First-principles data

Compound & Symmetry & Case & Method & Result \\
\hline
(110) tetragonal MgTi$_{4}$Rh$_{5}$ surface & No. 123 & 8.8 Å slab & optB88-vdW & near-Fermi-level density of states (DOS, window half-width ≈ 0.2 eV) 0.629 states/eV per atom \\
rhombohedral BaNiSe$_{2}$O$_{8}$ & No. 148 & neutral point defect $\mathrm{V_{O}}$ (3-fold site), 36-atom supercell & r2SCAN+rVV10 & total spin moment per cell 6 Bohr magnetons; maximum spin magnetic moment on a single atom 1.701 Bohr magnetons \\
orthorhombic ZrIBr$_{2}$ & No. 38 & point defect $\mathrm{Cl_{I}}$, sublattice concentration 1/8 & rVV10 & near-Fermi-level density of states (DOS, window half-width ≈ 0.4 eV) 0.617 states/eV per atom \\
orthorhombic Nb$_{2}$FeZn & No. 65 & - & r2SCAN-L & computed band gap 0.00 eV \\